## InSb2Te4 in No. 166, nanosheet, 2-layer-thick film
HSE06+D3(BJ) results
D(E) averaged from about 0.2 eV below to about 0.2 eV above E_F: 0.374 states/eV per atom

## Sr2AuIn3 in No. 8
HSE12 results
D(E) averaged from about 0.2 eV below to about 0.2 eV above E_F: 0.371 states/eV per atom

## VRh2Pt in No. 40
MS1 results
D(E) averaged from about 0.2 eV below to about 0.2 eV above E_F: 0.698 states/eV per atom

## Mg4Pt3 in R-3m, (0001) surface, 14.1 Å film
r2SCAN+SOC results
remark: doubtful
D(E) averaged from about 0.2 eV below to about 0.2 eV above E_F: 0.342 states/eV per atom

## BaSrZn2SiSn in No. 156
optPBE-vdW results
D(E) averaged from about 0.2 eV below to about 0.2 eV above E_F: 0.277 states/eV per atom

## Y4SnC2Bi in No. 187, (11-20) surface, film thickness 9.0 Å
HISS results
D(E) averaged from about 0.2 eV below to about 0.2 eV above E_F: 0.263 states/eV per atom

## ZrVAg in P4/nmm, (110) surface, 8.6 Å film
HSE results
D(E) averaged from about 0.2 eV below to about 0.2 eV above E_F: 0.787 states/eV per atom

## ScNb2B6 in No. 191, (10-10) surface, film thickness 4.6 Å
r²SCAN results
D(E) averaged from about 0.2 eV below to about 0.2 eV above E_F: 0.448 states/eV per atom

## Pt3Te8 in No. 148, (0001) surface, film thickness 10.8 Å
DFT-LDA results
D(E) averaged from about 0.2 eV below to about 0.2 eV above E_F: 0.438 states/eV per atom

## HfGe in No. 63, (010) surface, film thickness 10.0 Å
GGA-PBEsol results
D(E) averaged from about 0.2 eV below to about 0.2 eV above E_F: 0.596 states/eV per atom

## Zr2Pd4ZnAl in No. 164, (10-10) surface, film thickness 11.1 Å
GGA-PBEsol results
D(E) averaged from about 0.2 eV below to about 0.2 eV above E_F: 0.576 states/eV per atom

## CrMnAl in No. 107, (100) surface, film thickness 5.7 Å
GGA-PBEsol results
remark: doubtful: the cell's symmetry or starting geometry may have kept it from a lower structure
D(E) averaged from about 0.2 eV below to about 0.2 eV above E_F: 0.719 states/eV per atom
spin polarization around the Fermi energy: -3.27 %
largest on-site spin moment: 1.487 μB

## TiNi2 in No. 194, (10-10) surface, film thickness 12.2 Å
HSE03 results
D(E) averaged from about 0.2 eV below to about 0.2 eV above E_F: 0.902 states/eV per atom

## CaPtGa in No. 187
r2SCAN+SOC results
D(E) averaged from about 0.2 eV below to about 0.2 eV above E_F: 0.544 states/eV per atom
⟨v_F⟩: 6.257 10⁵ m/s

## BiMnSe3 in No. 11, (100) surface, film thickness 12.0 Å
r²SCAN results
D(E) averaged from about 0.2 eV below to about 0.2 eV above E_F: 0.275 states/eV per atom
spin polarization around the Fermi energy: 95.28 %
largest on-site spin moment: 3.930 μB

## Co2GaGe in No. 225
HSE12s results
D(E) averaged from about 0.2 eV below to about 0.2 eV above E_F: 0.351 states/eV per atom
spin polarization around the Fermi energy: -58.17 %
largest on-site spin moment: 1.333 μB

## Ba2La4Sb3O2 in I4/mmm, (101) surface, 4.8 Å film
HSE results
D(E) averaged from about 0.2 eV below to about 0.2 eV above E_F: 0.888 states/eV per atom

## La3Pt2CuIn3 in P-62m
HISS results
D(E) averaged from about 0.2 eV below to about 0.2 eV above E_F: 0.442 states/eV per atom

## rock-salt YSe in Fm-3m, (001) surface, 8.5 Å film
DFT-LDA results
D(E) averaged from about 0.2 eV below to about 0.2 eV above E_F: 0.426 states/eV per atom

## Zr2MoB6 in No. 191, (10-10) surface, film thickness 13.9 Å
HSE results
D(E) averaged from about 0.2 eV below to about 0.2 eV above E_F: 0.220 states/eV per atom

## Ag2CuAl2 in No. 44
GGA-PBEsol results
D(E) averaged from about 0.2 eV below to about 0.2 eV above E_F: 0.297 states/eV per atom
VRH shear modulus G: 34.88 GPa
Young's modulus E in the Hill approximation: 95.01 GPa
ν_H: 0.362
polycrystalline longitudinal elastic wave velocity v_l: 4.694 km s⁻¹
v_t (polycrystal): 2.183 km s⁻¹

## Sr4Mg3, (110) film, about 9 Å thick, with Ca for the outermost Mg
GGA-PBEsol results
D(E) averaged from about 0.2 eV below to about 0.2 eV above E_F: 1.226 states/eV per atom

## Ti2NbCN2 in I4/mmm, (001) surface, 12.8 Å film
r2SCAN+D3(BJ)-ATM results
D(E) averaged from about 0.2 eV below to about 0.2 eV above E_F: 0.323 states/eV per atom

## TaNb9 in No. 123, (101) surface, film thickness 12.8 Å
r2SCAN+D3(BJ) results
D(E) averaged from about 0.2 eV below to about 0.2 eV above E_F: 1.075 states/eV per atom